We ran r²SCAN ΔSCF on a defect pair of Zn at a substitutional site and a Na interstitial in silicon (charge -1, atom: Na with 1 Zn at 2.46 Å and 9 Si at 2.54 to 2.81 Å, part of the defect) (remark: such values missed their lab check, which had only other elements; one k-point can split like atoms by about 0.3 eV) and found that its core-level Na 1s binding-energy shift (relative to interstitial Na at charge +1) is -1.09 eV, its initial-state part of the Na 1s shift (relative to interstitial Na at charge +1) is -1.08 eV and its final-state (screening) part of the Na 1s shift (relative to interstitial Na at charge +1) is -0.01 eV.